## Pb2Cd4HfO8 (space group I4/mmm), (001) surface
r²SCAN results
surface energy σ: 0.32 J/m²

## monoclinic Ti4Te5 (space group No. 15)
r²SCAN+rVV10 results
E_f: -0.83 eV per atom

## monoclinic Cu2FeGa3O8 (space group No. 12)
r²SCAN+U results
mass per unit volume: 5.97 g/cm³

## trigonal Mg3W7N12 (space group No. 162)
r²SCAN results
cell volume per atom: 10.2 Å^3/atom